First-principles data

orthorhombic Al8Co2Fe(001) (Immm), 5.3 Å slab by GGA-PBEsol (remark: not the ground state) → average DOS within approximately ±0.2 eV of the Fermi level 0.499 states/eV per atom, largest local spin magnetic moment μ_spin 0.000 μ_B